At the r2SCAN meta-GGA level, cubic LiCe(BH$_{4}$)$_{3}$Cl (I$\bar{4}$3m, cubic) shows a magnetisation of 0.058 T.
According to r2SCAN+U, V5O9 (P1) has a magnetisation of 0.57 T.
According to r2SCAN meta-GGA, cubic Ba$_{2}$CuPoO$_{6}$ (Fm$\bar{3}$m, cubic) has a magnetisation of 0.090 T and a spin polarisation at Fermi level of -69 %.
At the r2SCAN meta-GGA level, orthorhombic Mn$_{5}$Co$_{6}$Si (Immm, orthorhombic) shows a magnetisation of 1.81 T and a spin polarisation at Fermi level of 100 %.
According to r2SCAN+rVV10, orthorhombic CsRbAs (Pmma, orthorhombic) has a magnetisation of 0.030 T and a spin polarisation at Fermi level of -97 %.
According to r2SCAN meta-GGA, CaCu5-type YNi$_{5}$ has a magnetisation of 0.28 T and a spin polarisation at Fermi level of -52 %.
According to r2SCAN+U, cubic Na$_{4}$AgCu$_{3}$F$_{12}$ (Im$\bar{3}$, cubic) has a magnetisation of 0.093 T and a spin polarisation at Fermi level of 100 %.
According to r2SCAN meta-GGA, tetragonal Ca$_{2}$YCu (P4mm, tetragonal) has a magnetisation of 0.051 T and a spin polarisation at Fermi level of 37 %.
According to r2SCAN meta-GGA, orthorhombic V$_{2}$Co$_{3}$Pt$_{3}$ (Pmmm, orthorhombic) has a magnetisation of 0.088 T and a spin polarisation at Fermi level of -87 %.
According to r2SCAN+U, monoclinic CoP$_{4}$O$_{11}$ (P2$_{1}$/c, monoclinic) has a magnetisation of 0.17 T.
At the r2SCAN meta-GGA level, monoclinic Y$_{6}$AgIn$_{3}$ (P2$_{1}$/m, monoclinic) shows a magnetisation of 0.063 T and a spin polarisation at Fermi level of 13 %.
At the r2SCAN meta-GGA level, orthorhombic Cs$_{3}$TiF$_{8}$ (Cmcm, orthorhombic) shows a magnetisation of 0.045 T.
At the r2SCAN meta-GGA level, La3PdSn3 (C2/m) shows a magnetisation of 0.041 T and a spin polarisation at Fermi level of -55 %.
According to r2SCAN+U, trigonal Ni$_{4}$Pd$_{2}$O$_{9}$ (P$\bar{3}$c1, trigonal) has a magnetisation of 0.47 T and a spin polarisation at Fermi level of 100 %.
At the r2SCAN meta-GGA level, tetragonal Hf$_{3}$CrPt$_{12}$ (P4/mmm, tetragonal) shows a magnetisation of 0.16 T and a spin polarisation at Fermi level of 38 %.
At the r2SCAN meta-GGA level, tetragonal Fr$_{3}$AmF$_{8}$ (I4/mmm, tetragonal) shows a magnetisation of 0.17 T.
At the r2SCAN meta-GGA level, Fe3Ir (Fm-3m) shows a magnetisation of 2.19 T and a spin polarisation at Fermi level of -19 %.
At the r2SCAN+U level, rhombohedral Ni(SO$_{4}$)$_{2}$ (R3, rhombohedral) shows a magnetisation of 0.20 T.
According to r2SCAN+U+rVV10, Cs2NaCu2Cl6 (C2/m) has a magnetisation of 0.038 T and a spin polarisation at Fermi level of -100 %.
According to r2SCAN+U, K3Cr(CO3)(PO4) (P21/m) has a magnetisation of 0.25 T.
At the r2SCAN+rVV10 level, orthorhombic KHgPuS$_{3}$ (Cmcm, orthorhombic) shows a magnetisation of 0.37 T.
According to r2SCAN meta-GGA, Ca2LaNi (Cmcm) has a magnetisation of 0.043 T and a spin polarisation at Fermi level of 15 %.
At the r2SCAN meta-GGA level, cubic ZrCo$_{4}$Pt (F$\bar{4}$3m, cubic) shows a magnetisation of 1.00 T and a spin polarisation at Fermi level of -60 %.
According to r2SCAN+U, Fr2V3O8 (P4bm) has a magnetisation of 0.046 T.